Computed values

Crystal & Space group & Case & expt. & Method & Remark & Result \\
\hline
MgGa₁₄TcN₁₆ & Cm & - & - & r2SCAN & - & bulk modulus 188 GPa \\
Ba6SrCuSn8O24 & Pmm2 & - & - & r²SCANh & - & volume 14 Å³ per atom \\
HfNb₂C₂ & R-3m & - & - & LDA & - & density 9.98 g/cm³; energy above competing phases 8 meV/atom; states at Fermi level 0.25 per eV per atom \\
YZrRe₂Os₂ & P3m1 & - & - & r2SCAN & - & volume 18 Å³ per atom \\
Ti₃NbTc₄ & I4/mmm & - & - & r2SCAN & - & bulk modulus 224 GPa \\
Ni2Pt & Immm & - & - & r2SCAN & - & density 14.04 g/cm³; energy above competing phases 15 meV/atom; cohesive energy 5.08 eV/atom; states at Fermi level 1.12 per eV per atom \\
Mn2Co3Ga & P-3m1 & - & - & r2SCAN & - & formation energy -0.2 eV per atom \\
HgTlIn₂P₄(105) surface & I-42m & - & - & r²SCAN+rVV10 & - & surface energy 0.6 J/m² \\
Zn2P2Se6 & C2/m & - & - & vdW-DF3-opt2 & - & net magnetic moment 0.0 μB per atom \\
Dy₂O₃ & Ia-3 & - & formation enthalpy -446.8 kcal/mol (body-centred cubic, 298.15 K) & SCAN & - & formation energy -3.9 eV per atom \\
Ba₄PtSe₃ & Pm-3m & - & - & HSE06 & - & computed band gap 2.6 eV \\
MgAl₂TeSe₃(11-1) surface & Cm & against: water & - & r²SCAN+rVV10 & about 0.9 eV less on a face of like energy & semilocal ionisation energy 6.02 eV; semilocal electron affinity 4.04 eV \\
Cs2GaAlTe4 & C2/c & - & - & G0W0@r²SCAN & - & computed band gap by G0W0 3.08 eV \\
GdGe₂₆Si₂₆Bi & R3m & - & - & r2SCAN & - & density 4.21 g/cm³; energy above competing phases 88 meV/atom; cohesive energy 4.18 eV/atom \\
Mg₂Ti₃Se₈ & P2₁3 & - & - & r²SCAN+rVV10 & - & volume 23 Å³ per atom \\
Fe(NO3)2 & Pbca & (111) surface & - & r²SCAN+U+rVV10 & - & ionization potential 6.9 eV \\
Ba2LaReO6 & P21 & - & - & r2SCAN & - & largest atomic moment 0.86 μB; magnetisation 0.00 T; lead of parallel spins over the best other order -7 meV per magnetic atom \\
Ti₆Pt₇Ge₇ & R3 & - & - & r2SCAN & - & net magnetic moment 0.0 μB per atom \\
Ra2S & P-3m1 & (0001) surface & - & r²SCAN+D4 & - & work function 2.9 eV \\
double perovskite Ba₂NiMoO₆(210) surface & - & - & - & r²SCAN+U & - & surface energy 1.1 J/m² \\
NaLi₃Mg₄Sb₄O₁₆ & I-42d & - & - & r²SCAN+U, scaled to measurement & - & energy of Mn²⁺'s emission from r2SCAN+U 1.50 eV \\
Os₂TaAl & Fm-3m & - & - & HSE06 & - & computed least direct gap 0.93 eV; computed band gap with spin-orbit coupling 0.19 eV \\
Li₃Ba₃Lu₂ScO₉ & C222₁ & - & - & r²SCAN+rVV10 & - & formation energy -3.1 eV per atom \\
Hf3ZrO6 & Cmm2 & (201) surface & - & r2SCAN & - & surface energy 1.6 J/m² \\